First-principles data

Crystal, Symmetry, Case, Theory, Result
Hf3Zr6N, Cmc21, "C substituting for N, 1 in 4", HSE06, N(E) within ~0.4 eV of EF 0.537 states/eV per atom
InGa₃N₂As₂, "Pm, #6", "neutral point defect V_Ga (site 1 of 3), 32-atom cell", LDA, N(E) within ~0.4 eV of EF 0.147 states/eV per atom
Mg₃ScZn₈ intermetallic, "P3m1, #156", -, BEEF-vdW, N(E) within ~0.4 eV of EF 0.366 states/eV per atom
NiCuIn₃ intermetallic, "P3m1, #156", -, PBEsol, N(E) within ~0.4 eV of EF 0.264 states/eV per atom
LaPd₃In₂ intermetallic, "P6₃/mmc, #194", "point defect Cd_In, 25% Cd", BEEF-vdW, N(E) within ~0.4 eV of EF 0.535 states/eV per atom
La₂Pd₄AuSb₃ (lanthanum palladium gold antimonide), "C222, #21", "point defect Cd_Sb (4-fold site), 1 in 9", MS0, N(E) within ~0.4 eV of EF 0.485 states/eV per atom
Ca₂Pd₃Al₄Ge (calcium palladium aluminum germanide), "P4̄m2, #115", -, r2SCAN, N(E) within ~0.4 eV of EF 0.431 states/eV per atom
Fe₅Si (iron silicide), "Cmmm, #65", "point defect Ga_Si, 1 in 6", PBEsol, N(E) within ~0.4 eV of EF 0.955 states/eV per atom; near-EF spin polarization 18.82 %; total spin moment per cell 52.91 μB; max. atomic spin moment ms 2.236 μB
B2 VRu, -, "point defect Fe_V, 25% Fe", revTPSS, N(E) within ~0.4 eV of EF 1.166 states/eV per atom; near-EF spin polarization -20.85 %; total spin moment per cell 3.279 μB; max. atomic spin moment ms 2.917 μB
Mg₂ZrNi₉ intermetallic, "R3̄m, #166", "point defect Ti_Zr, 1 in 4", PBEsol, N(E) within ~0.4 eV of EF 1.037 states/eV per atom
Ba₂Au₃Zn₄Sn intermetallic, "C222, #21", -, HSE06, N(E) within ~0.4 eV of EF 0.413 states/eV per atom
LaIrAl, Pnma, "neutral Al-on-La antisite, 24-atom cell", r2SCAN, N(E) within ~0.4 eV of EF 0.534 states/eV per atom